| crystal | symmetry | functional | result |
|---|---|---|---|
| CrMo₄W₅ | P4/mmm, No. 123 | r2SCAN | field gradient Vzz (Cr) -1.92 ×10²¹ V/m²; field gradient's asymmetry (Cr) 0.00; quadrupole coupling size (Cr) 6.97 MHz; highest NQR line (Cr) 3.48 MHz |
| Ga₃SeTe₄Y₈ | R3̄m, No. 166 | r2SCAN+rVV10 | states at the Fermi level per eV per atom of its element (Y 4d) 0.57; states at the Fermi level per eV per atom of its element (Ga 4s) 0.002; states at the Fermi level per eV per atom of its element (Ga 4p) 0.64; states at the Fermi level per eV per atom of its element (Te 5s) 0.003; states at the Fermi level per eV per atom of its element (Te 5p) 0.067; states at the Fermi level per eV per atom of its element (Se 4p) 0.023 |
| GeS₆SiTl₄ | P1, No. 1 | r2SCAN+rVV10 | field gradient Vzz (Ge) -7.37 ×10²¹ V/m²; field gradient's asymmetry (Ge) 0.87; quadrupole coupling size (Ge) 34.9 MHz; highest NQR line (Ge) 5.45 MHz; field gradient Vzz (Si) -2.54 ×10²¹ V/m²; field gradient's asymmetry (Si) 0.96 |
| TlMnPuSe3 | Cmcm | r2SCAN+rVV10 | hole mass (along c) 2.8 m_e; hole mass (along a) 30 m_e |
| PtRh₂W | I4/mmm, No. 139 | r2SCAN | computed band gap with spin-orbit coupling 0.00 eV |
| Au₁₁BaZn | C2/m, No. 12 | r2SCAN | field gradient Vzz (Ba) -0.71 ×10²¹ V/m²; field gradient's asymmetry (Ba) 0.76; quadrupole coupling size (Ba) 4.03 MHz; highest NQR line (Ba) 2.20 MHz; field gradient Vzz (Zn) -7.03 ×10²¹ V/m²; field gradient's asymmetry (Zn) 0.38 |
| Cl₃S₈Sb | P1̄, No. 2 | r2SCAN | r2SCAN gap without the coupling 2.75 eV |
| CeI₆Pu₂ | C2/m, No. 12 | r2SCAN+rVV10 | computed whole band gap of the insulating spin 3.12 eV |
| SrMg2ZnGe | I4mm | r2SCAN | nearest neighbours (Zn–Ge) 2.51 Å; nearest neighbours (Mg–Ge) 2.77 Å; nearest neighbours (Sr–Ge) 3.36 Å |
| Sc2NiCuC | P4/mmm | r2SCAN | mean interband ε2 from 800 to 2500 nm 19 |
| Ge₄MoTi | C2/m, No. 12 | r2SCAN | mean Bader charge (Ti) 1.29 e; mean Bader charge (Mo) 0.35 e; mean Bader charge (Ge) -0.41 e |
| C10H22Cl2CuN2 | C2 | r2SCAN+rVV10 | field gradient Vzz (N) -6.15 ×10²¹ V/m²; field gradient's asymmetry (N) 0.05; quadrupole coupling size (N) 3.04 MHz; highest NQR line (N) 2.32 MHz; field gradient Vzz (Cu) -3.04 ×10²¹ V/m²; field gradient's asymmetry (Cu) 0.22 |